{"formula": "scandium cobalt selenide Sc7Co2Se2", "sg": "#44", "case": "(010) surface, 13.8 Å thick layer", "xc": "optPBE-vdW", "work function [eV]": 3.91}
{"formula": "CuC4N2H4Cl2", "sg": "#12", "case": "2D sheet, 1L", "xc": "PBEsol+SOC", "net moment [μB/atom]": 0.08}
{"formula": "KHBr2", "sg": "P63/mmc", "case": "(11-20) surface, 10.2 Å film", "xc": "DFT-r2SCAN", "electron affinity [eV]": 1.58}
{"formula": "scandium manganese iron boride ScMnFeB2", "sg": "#119", "xc": "DFT (LDA)", "density of states within about 0.4 eV of the Fermi level [states/eV per atom]": 0.611, "spin polarisation near the Fermi level [%]": 23.19, "largest spin moment on one atom [μB]": 1.694}